Crystal  Symmetry  System  Method  Remark  Result
Br-adsorbed Al(111) (θ = 7.3 Br/nm², initially adsorbate-free surface)  -  reaction HBr(g) → Br(surface) + 1/2 H2(g), cell area 0.83 nm²  RPBE//r2SCAN+rVV10  r2SCAN+rVV10 missed its lab check; a rebuilt layer, which a real surface needn't reach  avg. reaction energy, zero to current coverage -0.98 eV
α-MoO3(010) (initially bare) at a coverage of 7.0 HF/nm²  -  reaction HF(g) → HF(surface, split or whole), cell area 1.29 nm²  rev-vdW-DF2//r2SCAN+rVV10  not checked against measurements; a rebuilt layer, which a real surface needn't reach; the slab may be too thin  avg. reaction energy, zero to current coverage -0.49 eV; incremental reaction energy, averaged from 5.4 per nm² up to this coverage -0.63 eV
β-silicon nitride  P63/m, #176  interstitial Ag atom, global-minimum configuration found for each charge state  DD-r2SCAN  not checked against measurements  relaxation volume for q = -1, EF at the VBM 5.2 Å^3; V_rel (q = -1, EF = CBM) 3.0 Å^3; dE_f/dε_∥ ((001) biaxial strain, tension positive, charge state -1, EF = E_VBM) -163 meV/%; rate of change of the formation energy with uniaxial-stress tensile strain along [100], q = -1, Fermi energy at the valence band edge, lowest value over orientations -133 meV/%; formation energy change per unit tensile strain under [100] uniaxial stress, highest value over orientations, q = -1, EF at the valence band maximum 5 meV/%
Ta2N  P-3m1  -  r2SCAN with spin–orbit coupling + Boltzmann transport  the same calculation in r2SCAN missed its lab check  a-axis electron mean free path at 295 K, ρλ/ρph 5.08 nm; electron mean free path λ along c at 295 K, from the ρλ product and the phonon-limited resistivity 5.91 nm; current-weighted electron mean free path along the a axis at 295 K 5.43 nm; λe along c (current-weighted, T = 295 K) 6.16 nm
CuCl2(001)  -  reaction Cu* + CO(g) → Cu(CO)* at a top Cu atom (originally bonded to 4 Cl), 1.67 nm² cell  RPBE//r2SCAN+rVV10  not checked against measurements; a lower magnetic state may exist; an electron also moves, which the equation doesn't show; its electronic state is in doubt  ΔE_uptake of the ligand 0.20 eV
layered hexagonal (held flat) AlN with Sc on 16.7% of the cation sites  -  clamped to the wurtzite phase's (0001) plane at -3% biaxial strain, one quasi-random Al40Sc8N48 cell  r2SCAN  not checked against measurements  a-axis lattice parameter 3.088 angstrom; lattice constant c 4.654 angstrom
the reaction CH2C* → CH2* + C* on Al-terminated γ-TiAl(110)  -  -  optB88-vdW//rev-vdW-DF2  not checked against measurements  reaction energy at infinite separation of the adsorbed species -0.29 eV
gaseous Co(iPr-amd)2  -  iPr-amd: N,N'-diisopropylacetamidinato  ωB97M-V//PBE0-D3(BJ)  -  ground-state spin multiplicity, M = 2S + 1 4
bare monoclinic HfO2(-111)  -  C atom (bonded to H, O and 2 C) of intact adsorbed iPrOH, coverage 0.76 per nm²  HSE06 ΔSCF on r2SCAN+rVV10 geometries  not checked against measurements  core-level C 1s binding-energy shift (relative to C bonded to H, O and 2 C in gaseous iPrOH) -0.32 eV
amorphous InGaZnO4 of low density (5.53 g/cm³)  -  O atom (neighbours Ga at 1.84 Å (which has 4 O), Zn at 1.89 Å (4 O), Zn at 1.96 Å (4 O)), defect-free, quenched sample 1, 1 eV broadening, energy scale calibrated to ZnO's measured peak  r2SCAN with half a core hole  such values missed their lab check; a learned potential made the glass  photon energy at which the O K-edge absorption cross section first reaches 0.25 Mb 532.39 eV; spectral centroid Ec of the oxygen K-edge absorption in the range 528 to 548 eV 539.19 eV; photon energy of the 1st of 2 absorption maxima at the oxygen K edge 534.4 eV; energy of the 2nd of 2 peaks in the O K-edge XANES 538.8 eV
hydroxylated α-cristobalite SiO2(101) (single silanols, 4.9 OH/nm²)  -  band of the symmetric C-H stretch of CH2 bonded to two C (one mode per cell) at the reacting site after the step O-H* + Ru(EtCp)(dmpd) → O-Ru(EtCp)* + Hdmpd (dmpd = 2,4-dimethylpentadienyl), simulation cell of 1.6 nm²  rev-vdW-DF2  not checked against measurements; the product may have lower forms  infrared intensity per cell for polarization perpendicular to the surface 21 km/mol
Rh  Fm-3m  Ge migration by the vacancy mechanism, path: the lowest for long-range travel, on Rh's site, paired with a vacancy of Rh  RPBE  the same calculation in PBEsol missed its lab check  lowest principal component of the activation elastic dipole tensor, transition state minus the orientation average of the ground state (positive if the crystal expands) 0.3 eV; intermediate principal value of the saddle-point elastic dipole tensor relative to the orientation-averaged ground state (positive = expansive) 1.5 eV; ΔP_max, largest principal elastic dipole of the transition state after subtracting the orientation-averaged ground-state dipole (positive for dilatation of the crystal) 10.2 eV
zinc oxide  -  Zn interstitial, global-minimum configuration found for each charge state  DD-r2SCAN  not checked against measurements  P_min (q = +2, EF at VBM), lowest principal value of the elastic dipole tensor Pij (P > 0 for expansion) 9.7 eV; intermediate principal value of the force dipole tensor (elastic dipole, positive for dilation of the crystal) in the +2 charge state, EF at the valence band top 14.5 eV; highest elastic dipole principal value for the defect with charge +2, Fermi level at the top of the valence band (expansion positive) 14.5 eV
GaN(0001), with H on three in four of the top Ga atoms  -  surface N atom (bonded to 4 Ga; 0.8 Å below the surface's top heavy atom; N-Ga 1.91 to 1.96 Å; one of 3 alike)  r2SCAN on r2SCAN+rVV10 geometries  the slab has an unscreened polarization field  ground-state QTAIM charge of N -1.61 e; N Bader charge (core-hole state, incl. hole charge) -1.35 e
the gas-phase dissociative electron attachment e⁻ + InMe(OMe)2 → In(OMe)2⁻ + CH3  -  -  r2SCAN-D4//ωB97X-D3(BJ)  not checked against measurements  thermochemical reaction threshold ΔE(0 K) -0.17 eV
Si(100)-(2×1), with one H on each dimer atom  -  reaction Si-H* + Si(nPr)Cl3 → Si-Si(nPr)Cl2* + HCl (ligand exchange on a hydrogen-ended surface), 1.18 nm² cell  HSE06-D3(BJ)//r2SCAN+rVV10  not checked against measurements  E_ads before reaction (negative = bound) -0.53 eV; net reaction energy including product desorption, from separated reactants to separated products 0.21 eV; E(adsorbed products) − E(separated reactants), before desorption -0.04 eV; product desorption energy 0.25 eV